Simulation summary

crystal & space group & theory & worst-axis resistivity scaling figure of merit ρ$_0$ × λ [×10⁻¹⁶ Ω m²] \\
\hline
Y$_3$CoGe$_7$ & Amm2, orthorhombic & DFT-r2SCAN & 60.1 \\
Mg5Au3 & I4/mcm & DFT-r2SCAN & 21.0 \\
Pd5AlSn & P4/mmm & DFT-r2SCAN & 14.8 \\
SrPt2Al & R-3m & DFT-r2SCAN & 24.8 \\